| formula | space group | theory | result |
|---|---|---|---|
| Ba4La2Ti3Nb2O18 | R-3m | r²SCAN | mean Bader charge on barium atoms 1.59 e; mean Bader charge on lanthanum atoms 2.21 e; mean Bader charge on titanium atoms 2.33 e; mean Bader charge on niobium atoms 2.79 e; mean Bader charge on oxygen atoms -1.30 e |
| ordered SnI1.5Cl0.5 | C2/m | r2SCAN+rVV10 | mean Bader charge on tin atoms 1.08 e; mean Bader charge on iodine atoms -0.48 e; mean Bader charge on chlorine atoms -0.72 e |